Q: What does optB88-vdW give for LaThIr6B4 in P6/mmm, #191 (remark: doubtful: it includes the strain energy of another functional's geometry)?
A: The mixing energy relative to ThIr3B2 and LaIr3B2 in the P6/mmm structure is -5.105 meV per atom.